formula; symmetry; functional; remark; current spin polarization P (maximized over direction) [%]; maximum altermagnetic splitting ΔE_max [eV]; average AM spin splitting [eV]
Bi5 O12 V2; C2, #5; r²SCAN+U; not an altermagnet; 0.00; 0.00; 0.000
Cr8 O21; P1̄, #2; r²SCAN+U; not an altermagnet; 0.00; 0.00; 0.000
Al3 Ni1 Y10; P6₃/mmc, #194; r²SCAN; not an altermagnet; 0.00; 0.00; 0.000
Sr2CrO5; C2/m; r²SCAN+U; not an altermagnet; 0.00; 0.00; 0.000
Ruddlesden–Popper Sr₃V₂O₇; I4/mmm, #139; r²SCAN+U; not an altermagnet; 0.00; 0.00; 0.000
Ge1 S4 Te4 V4; F4̄3m, #216; r²SCAN; not an altermagnet; 0.00; 0.00; 0.000
Mo2 O11 V2; C2/m, #12; r²SCAN+U; not an altermagnet; 0.00; 0.00; 0.000
O1 V1; Pmmn, #59; r²SCAN+U; not an altermagnet; 0.00; 0.00; 0.000
Al1 Fe1 Hf1; Amm2, #38; r²SCAN; not an altermagnet; 0.00; 0.00; 0.000
MnFe2; Cmcm; r²SCAN; not an altermagnet; 0.00; 0.00; 0.000
B2 Ca2 Co1 Fe1; P4̄m2, #115; r²SCAN; not an altermagnet; 0.00; 0.00; 0.000
Cu1 I2 O6; P2₁, #4; r²SCAN+U; not an altermagnet; 0.00; 0.00; 0.000
Ni1 O9 P3 Tl1; R3, #146; r²SCAN+U; not an altermagnet; 0.00; 0.00; 0.000
Cr6 O11; P1̄, #2; r²SCAN+U; not an altermagnet; 0.00; 0.00; 0.000
antiperovskite MgCo3C; Pm-3m; r²SCAN; not an altermagnet; 0.00; 0.00; 0.000
Fe6 Ge5; C2/m, #12; r²SCAN; not an altermagnet; 0.00; 0.00; 0.000